Calculated properties

Within r2SCAN+rVV10, Sc-doped tetragonal (P42/nmc) ZrO₂ with Sc on 18.8% of cation sites and compensating vacancies on 4.69% of O sites (fully relaxed, single Zr₂₆Sc₆O₆₁ SQS) (remark: this method missed its lab check; a more distorted form of the stress-free polar phase is lower) is found to have an energy referenced to the polar Pca21 structure of -58.3 meV per formula unit.

m-phase HfO₂ (P21/c), Sn dopant at 3.12% of cation sites, non-charge-compensated O vacancies at 1.56% of O sites (fully relaxed, single Hf₃₁SnO₆₃ SQS) was studied in DFT (LDA) (remark: not checked against measurements), where its energy referenced to the polar Pca21 structure equals -37.3 meV per formula unit.